| Crystal | Space group | Method | Result |
|---|---|---|---|
| C13H10CrO5S | P-1 | r²SCAN+rVV10 | number of electrons in occupied 3d states per Cr atom 5.4; band center ε_3d − E_VBM of occupied Cr states -1.64 eV; number of electrons in occupied 1s states per H atom 0.6; band center ε_1s − E_VBM of occupied H states -6.19 eV; number of electrons in occupied 2p states per C atom 2.6; band center ε_2p − E_VBM of occupied C states -5.58 eV |
| Zr6AsCl15 | Im-3m | HSE06 | theoretical electronic band gap 1.86 eV |
| La3Ru8P8 | P4/mmm | r²SCAN | shortest Ru–P bond length 2.30 Å; shortest La–P bond length 3.23 Å |
| Ba3ScGa2O8 | C2/m | r²SCAN | electric field gradient V_zz at Sc 2.53 ×10²¹ V/m²; EFG asymmetry parameter η at the Sc site 0.82; Sc NQCC (absolute value) 13.4 MHz; frequency of the uppermost Sc NQR line 2.67 MHz; electric field gradient V_zz at Ga -2.27 ×10²¹ V/m²; EFG asymmetry parameter η at the Ga site 0.07 |